Calculated properties

| crystal | symmetry | theory | result |
|---|---|---|---|
| Y4MgRuZn2 | R-3m | r²SCAN | bulk modulus 67 GPa |
| CaGa$_3$LaO$_7$ | Cmm2 | r²SCAN | electron density of states mass 0.41 m_e; effective density of conduction states at 300 K 6.7e+18 per cm³; distance to the next conduction band 1.29 eV; hole mass 2.3 m_e; hole density of states mass 2.9 m_e; effective density of valence states at 300 K 1.3e+20 per cm³ |